Sn₃GeO₈ (space group Cm), neutral missing O atom (site 5 of 8), periodic cell with 36 atoms; r2SCAN+D3(BJ); theoretical maximum bandgap in the neighbourhood of the Fermi energy: 1.895 eV; theoretical E_LUMO − E_HOMO: 1.895 eV
RhIr (space group R-3m), neutral missing Ir atom, supercell of 32 atoms, under rhodium-rich conditions; PET-MAD-S 1.6 (machine-learned potential); formation energy: 1.9 eV
Al₂In₂PSb₃ (space group P1), Sn incorporated on the Sb sublattice (site 2 of 3), 1 of 12 replaced; r²SCAN; cell length a: 4.346 angstrom; unit-cell edge length b: 7.580 angstrom; lattice constant c: 7.638 angstrom; mean dopant–neighbour distance over the 4 closest atoms: 2.704 angstrom; change in average atomic volume: 0.002 %
SnRb₂Sb₂ (space group C2/c), S incorporated on the Sb sublattice, 1 of 12 replaced; HSE; theoretical maximum bandgap in the neighbourhood of the Fermi energy: 0.643 eV; theoretical E_LUMO − E_HOMO: 0.643 eV; net spin magnetisation per cell: 1 Bohr magnetons; largest local magnetic moment (spin contribution): 0.163 Bohr magnetons
CaLa₂CSn (space group P4/mmm), neutral native La interstitial, periodic cell with 30 atoms; r²SCAN; average DOS within approximately ±0.4 eV of the Fermi level: 0.407 states/eV per atom
La2Co2Ge2N (space group C2/m); r²SCAN; average volume per atom: 18 Å^3/atom
BiInCuCo (space group Pmc2₁); GGA-PBEsol; cell length a: 3.984 angstrom; unit-cell edge length b: 5.482 angstrom; lattice constant c: 6.441 angstrom; density ρ: 10.54 g/cc; average nearest-neighbor distance: 2.591 angstrom; shortest nearest-neighbor distance: 2.514 angstrom
potassium difluoroiodate (space group Pca2₁), (100) facet, 12.4 Å thick; SevenNet-l3i5 (machine-learned potential); specific surface energy: 0.2 J/m2
Zr2Ir6B (space group Fm-3m), (111) surface, 18.6 Å film; r2SCAN+SOC; average DOS within approximately ±0.2 eV of the Fermi level: 0.391 states/eV per atom
HgCsBrI₂ (space group P2₁/m), (100) facet, 7.8 Å thick; MACE-MPA-0 (machine-learned potential); specific surface energy: 0.1 J/m2
NiIr₃Ca₂Ge₄ (space group C222), Sn incorporated on the Ge sublattice (site 1 of 3), 1 of 12 replaced; PET-OMat-S (machine-learned potential); energy of substitution: 0.6 eV
Ga₂InAs₃ (space group P31m); HSE; theoretical maximum bandgap in the neighbourhood of the Fermi energy: 0.690 eV; theoretical E_LUMO − E_HOMO: 0.690 eV